Simulation summary

The reaction N-H* + SiH4 → N-SiH3* + H2 (first ligand exchange) on β-Si$_{3}$N$_{4}$(0001) surface with 6.0 NH$_{2}$/nm² and 6.0 NH/nm² (surface supercell of 1.50 nm²) was studied in r2SCAN+rVV10, where its net charge of the reacting N atom from Bader analysis of the transition state equals -1.85 e and its net charge of the reacting Si atom from Bader analysis of the transition state equals 2.86 e.